Simulation summary

Compound; Theory; Remark; Result
ZnO grown in a hydrogen ambient (10^0 bar, 1300 °C, anion share 1) with Li at a doping level of 10^18 cm⁻³; our DFT code (r²SCAN); hydrogen from H2 or its compound with the anion, whichever gives it the lower chemical potential; "Fermi level EF at T = 300 K 0.172 eV; acceptor ionization energy EA 0.234 eV; decimal logarithm of the solubility in atoms per cubic centimetre 21.21; chemical-potential supersaturation -1.66 eV"
GaN doped to 10^15.3 cm⁻³ with magnesium, grown at 1400 °C in 10^0 bar of hydrogen with the anion chemical potential a fraction 1 of the way from the anion-poor to the anion-rich limit, and subsequently annealed at 1050 °C; our DFT code (r²SCAN); hydrogen from H2 or its compound with the anion, whichever gives it the lower chemical potential; "Fermi level EF at T = 300 K 0.282 eV; acceptor ionization energy EA 0.218 eV"
GeO2, doped with 10^15 cm⁻³ Al, grown at 950 °C with anion share 1 and 10^0 bar of hydrogen, annealed at 950 °C; VASP (PBEsol with hybrid band edges); hydrogen from H2 or its compound with the anion, whichever gives it the lower chemical potential; "Fermi level EF at T = 300 K 0.485 eV; decimal logarithm of the solubility in atoms per cubic centimetre 18.69; chemical-potential supersaturation -1.76 eV"